Simulation summary

DD-PBE0 on r²SCAN geometries run on interstitial Ir in amorphous La2O3, charge +1, Fermi level at mid-gap, mean over cells' lowest sites (remark: not checked against measurements; a learned potential made the glass; the glass settled further in some cells) finished: incorporation energy relative to an isolated Ir atom = -5.29 eV
PBEsol on r²SCAN geometries run on titanium monosilicide (TiSi) (Pnma, #62), ruthenium in an interstitial position (Ru_{i}) (remark: not checked against measurements) finished: dissolution energy of Ru, referenced to bulk Ru = 3.49 eV